{"compound": "Ni(CH2CHCH2)Cp adsorbed on Ni/Si-terminated NiSi(010) (axes b < a < c)", "method": "rev-vdW-DF2", "ΔE_ZPE upon adsorption [eV]": -0.03, "sum of net atomic Bader charges over the adsorbate [e]": -1.27, "ΔΦ upon adsorption (1 adsorbate per 1.16 nm²) [eV]": -1.13}
{"compound": "Al(hfac)I2 adsorbed on Al/Cu-terminated η2-CuAl(001) (axes b < c < a)", "system": "hfac: hexafluoroacetylacetonate", "method": "rev-vdW-DF2", "ΔE_ZPE upon adsorption [eV]": -0.05, "sum of net atomic Bader charges over the adsorbate [e]": -1.84, "ΔΦ upon adsorption (1 adsorbate per 1.48 nm²) [eV]": 0.42, "harmonic ν_max of the adsorbate [1/cm]": 3098}
{"compound": "BHCl2 adsorbate on Rh(100)", "method": "rev-vdW-DF2", "ΔE_ZPE upon adsorption [eV]": -0.04, "sum of net atomic Bader charges over the adsorbate [e]": -0.23, "ΔΦ upon adsorption (1 adsorbate per 1.16 nm²) [eV]": 0.01, "harmonic ν_max of the adsorbate [1/cm]": 1733}
{"compound": "CH3CH2CH3 on Si/Ti-terminated Ti5Si3(0001)", "method": "rev-vdW-DF2", "remark": "the program warned about an electronic state", "ΔE_ZPE upon adsorption [eV]": 0.01, "sum of net atomic Bader charges over the adsorbate [e]": -0.09, "ΔΦ upon adsorption (1 adsorbate per 1.44 nm²) [eV]": -0.51, "harmonic ν_max of the adsorbate [1/cm]": 3001}